Q: What does r²SCAN give for Co1 V5 (021) [Cmmm, No. 65]?
A: The surface energy is 2.91 J/m2.

Task: estimate the r²SCAN result for rh-In2O3 (11-20).
Answer: surface energy 1.52 J/m2

Task: estimate the r²SCAN result for γ-TiAl (001) [P4/mmm, No. 123].
Answer: surface energy 2.31 J/m2

Q: What does r²SCAN give for Na5 Ni9 O16 (10-1) [P2/m, No. 10]?
A: The surface energy is 0.71 J/m2.

Task: estimate the r²SCAN result for the (21-31) surface of Th2Mn2Co15 [R-3m].
Answer: surface energy 2.16 J/m2

Task: estimate the r²SCAN result for Be1 O3 Sr2 (001) [C2/c, No. 15].
Answer: surface energy 0.67 J/m2

Task: estimate the r²SCAN+rVV10 result for As2 S1 Se2 (100) [C2/m, No. 12].
Answer: surface energy 0.20 J/m2

Task: estimate the r²SCAN result for the (310) surface of Zr2Co2Zn [P4/mbm].
Answer: surface energy 1.77 J/m2

Task: estimate the r²SCAN result for Co1 N1 Sr1 (104) [P42/mmc, No. 131].
Answer: surface energy 1.10 J/m2

Task: estimate the r²SCAN result for the (0001) facet of lithium niobite (LiNbO2) (remark: may be polar).
Answer: surface energy 2.28 J/m2

Q: What does r²SCAN give for cubic MgZrF6 (100)?
A: The surface energy is 0.42 J/m2.

Task: estimate the r²SCAN result for the (111) surface of Hf2NbAl [Cmcm].
Answer: surface energy 2.20 J/m2